When an O atom (bonded to 1 In, 1 Ga and 1 Zn; 3.99 Å from the defect) at interstitial H (charge -1; as H on metal; nearest metals Zn at 1.6 Å, Zn at 1.9 Å, In at 2.0 Å, Zn at 2.2 Å and In at 3.4 Å) in amorphous 5:1:6 indium-gallium-zinc oxide is calculated with r2SCAN (remark: not checked against measurements; a learned potential made the glass; usually not the lowest form at this charge; without the cell's charged background, about 0.2 eV higher per unit of positive charge; with the core hole its sign may differ), the ΔEB(O 1s, initial state) with respect to the pristine-film O average is -0.13 eV and the initial-state chemical shift of the O 1s XPS binding energy from the same atom's defect-free value is 0.06 eV.
We ran r2SCAN on an O atom (bonded to 1 In and 2 Ga; to 2 In and 2 Ga without the defect; 3.47 Å from the defect) at interstitial H (charge -1; as a hydroxyl; nearest metals In at 2.4 Å, In at 2.5 Å, In at 2.5 Å, In at 2.9 Å and Ga at 3.2 Å) in amorphous In-Ga oxide (In:Ga = 2:1) (remark: not checked against measurements; a learned potential made the glass; it may ionize in a larger cell; metals trap two of the electrons, and in HSE06 such forms are almost never as stable as charge +1; includes a lasting rearrangement of the glass; without the cell's charged background, about 0.2 eV higher per unit of positive charge; with the core hole its sign may differ) and found that its ΔEB(O 1s, initial state) with respect to the pristine-film O average is 0.08 eV and its initial-state chemical shift of the O 1s XPS binding energy from the same atom's defect-free value is 0.10 eV.
When an O atom (neighbours Ga at 1.79 Å (which has 4 O), Zn at 1.91 Å (4 O), Zn at 1.93 Å (4 O); 2.53 Å from the defect) at interstitial H (charge -1; as H on metal; nearest metals Zn at 1.6 Å, Zn at 1.7 Å, Zn at 2.5 Å, Zn at 3.0 Å and Ga at 3.0 Å) in amorphous Ga-Zn oxide (Ga:Zn = 1:5) is calculated with r2SCAN (remark: not checked against measurements; a learned potential made the glass; usually not the lowest form at this charge; includes a lasting rearrangement of the glass; without the cell's charged background, about 0.2 eV higher per unit of positive charge; with the core hole its sign may differ), the ΔEB(O 1s, initial state) with respect to the pristine-film O average is -0.84 eV and the initial-state chemical shift of the O 1s XPS binding energy from the same atom's defect-free value is -1.24 eV.
When an O atom (bonded to 2 Ga and 1 Zn; 3.65 Å from the defect) at an O vacancy holding one H (charge +1; as H on metal; the missing O was bonded to 2 Ga and 1 Zn; nearest metals Ga at 1.9 Å, Zn at 2.0 Å, Ga at 2.5 Å, Ga at 2.5 Å and Zn at 3.5 Å) in a-Ga-Zn-O (cation ratio Ga:Zn = 2:1) is calculated with r2SCAN (remark: not checked against measurements; a learned potential made the glass; includes a lasting rearrangement of the glass; without the cell's charged background, about 0.2 eV higher per unit of positive charge; with the core hole its sign may differ), the ΔEB(O 1s, initial state) with respect to the pristine-film O average is -0.03 eV and the initial-state chemical shift of the O 1s XPS binding energy from the same atom's defect-free value is 0.25 eV.
When an O atom (of a hydroxyl; neighbours Ga at 1.92 Å (which has 4 O), In at 2.13 Å (6 O); H at 0.976 Å; 0.98 Å from the defect) at interstitial H (charge +1; as a hydroxyl; nearest metals Ga at 2.5 Å, In at 2.6 Å, Ga at 2.7 Å, Ga at 2.8 Å and In at 3.2 Å) in a-In-Ga-O (cation ratio In:Ga = 1:2) is calculated with r2SCAN (remark: not checked against measurements; a learned potential made the glass; without the cell's charged background, about 0.2 eV higher per unit of positive charge; with the core hole its sign may differ), the ΔEB(O 1s, initial state) with respect to the pristine-film O average is 1.10 eV and the initial-state chemical shift of the O 1s XPS binding energy from the same atom's defect-free value is 1.35 eV.
When an O atom (bonded to 1 In and 2 Zn; 3.08 Å from the defect) at an O vacancy holding one H (charge +1; as H on metal; the missing O was bonded to 1 In and 3 Zn; nearest metals In at 1.8 Å, Zn at 2.1 Å, Zn at 2.3 Å, Zn at 3.1 Å and Zn at 3.3 Å) in a-In-Zn-O (cation ratio In:Zn = 1:1) is calculated with r2SCAN (remark: not checked against measurements; a learned potential made the glass; includes a lasting rearrangement of the glass; without the cell's charged background, about 0.2 eV higher per unit of positive charge; with the core hole its sign may differ), the ΔEB(O 1s, initial state) with respect to the pristine-film O average is -0.51 eV and the initial-state chemical shift of the O 1s XPS binding energy from the same atom's defect-free value is -0.04 eV.
When an O atom (bonded to 1 In and 2 Ga; 3.42 Å from the defect) at interstitial H (charge +1; as a hydroxyl; nearest metals Ga at 2.5 Å, Ga at 2.6 Å, Ga at 2.6 Å, Zn at 2.7 Å and In at 2.8 Å) in amorphous In-Ga-Zn oxide (In:Ga:Zn = 2:3:1) is calculated with r2SCAN (remark: not checked against measurements; a learned potential made the glass; without the cell's charged background, about 0.2 eV higher per unit of positive charge; with the core hole its sign may differ), the ΔEB(O 1s, initial state) with respect to the pristine-film O average is -0.24 eV and the initial-state chemical shift of the O 1s XPS binding energy from the same atom's defect-free value is 0.09 eV.
We ran r2SCAN on an O atom (bonded to 3 Ga; 2.34 Å from the defect) at interstitial H (charge -1; as a hydroxyl; nearest metals Ga at 2.3 Å, Ga at 2.7 Å, Ga at 2.7 Å, Ga at 2.7 Å and In at 2.8 Å) in a-In-Ga-O (cation ratio In:Ga = 1:5) (remark: not checked against measurements; a learned potential made the glass; metals trap two of the electrons, and in HSE06 such forms are almost never as stable as charge +1; includes a lasting rearrangement of the glass; without the cell's charged background, about 0.2 eV higher per unit of positive charge; with the core hole its sign may differ) and found that its ΔEB(O 1s, initial state) with respect to the pristine-film O average is 0.32 eV and its initial-state chemical shift of the O 1s XPS binding energy from the same atom's defect-free value is 0.02 eV.
We ran r2SCAN on an O atom (neighbours Ga at 1.84 Å (which has 4 O), In at 2.03 Å (6 O), In at 2.08 Å (5 O); 2.5 Å from the defect) at interstitial H (charge -1; as H on metal; nearest metals In at 1.8 Å, In at 2.2 Å, In at 2.5 Å, Ga at 3.0 Å and Ga at 3.2 Å) in amorphous In-Ga oxide (In:Ga = 1:1) (remark: not checked against measurements; a learned potential made the glass; usually not the lowest form at this charge; without the cell's charged background, about 0.2 eV higher per unit of positive charge; with the core hole its sign may differ) and found that its ΔEB(O 1s, initial state) with respect to the pristine-film O average is -0.01 eV and its initial-state chemical shift of the O 1s XPS binding energy from the same atom's defect-free value is -0.64 eV.
We ran r2SCAN on an O atom (bonded to 2 In and 2 Ga; 2.99 Å from the defect) at an O vacancy holding two H (charge 0; as two H on metals; the missing O was bonded to 2 In and 2 Ga; nearest metals Ga at 1.8 Å, In at 2.3 Å, Ga at 2.5 Å, In at 2.6 Å and Ga at 3.5 Å) in a-In-Ga-O (cation ratio In:Ga = 3:1) (remark: not checked against measurements; a learned potential made the glass; with the core hole its sign may differ) and found that its ΔEB(O 1s, initial state) with respect to the pristine-film O average is 0.27 eV and its initial-state chemical shift of the O 1s XPS binding energy from the same atom's defect-free value is 0.02 eV.
When an O atom (bonded to 3 Ga; 3.29 Å from the defect) at an O vacancy holding one H (charge +1; as H on metal; the missing O was bonded to 3 Ga; nearest metals Ga at 1.8 Å, Ga at 2.1 Å, Ga at 2.9 Å, Ga at 3.1 Å and Ga at 3.7 Å) in amorphous Ga-Zn oxide (Ga:Zn = 5:1) is calculated with r2SCAN (remark: not checked against measurements; a learned potential made the glass; includes a lasting rearrangement of the glass; without the cell's charged background, about 0.2 eV higher per unit of positive charge; with the core hole its sign may differ), the ΔEB(O 1s, initial state) with respect to the pristine-film O average is 0.24 eV and the initial-state chemical shift of the O 1s XPS binding energy from the same atom's defect-free value is -0.08 eV.
We ran r2SCAN on an O atom (bonded to 2 In and 2 Ga; 2.57 Å from the defect) at an O vacancy holding one H (charge +1; as H on metal; the missing O was bonded to 3 In; nearest metals In at 2.1 Å, In at 2.3 Å, In at 2.5 Å, In at 3.1 Å and In at 3.2 Å) in amorphous 4:1:1 indium-gallium-zinc oxide (remark: not checked against measurements; a learned potential made the glass; without the cell's charged background, about 0.2 eV higher per unit of positive charge; with the core hole its sign may differ) and found that its ΔEB(O 1s, initial state) with respect to the pristine-film O average is 0.12 eV and its initial-state chemical shift of the O 1s XPS binding energy from the same atom's defect-free value is 0.28 eV.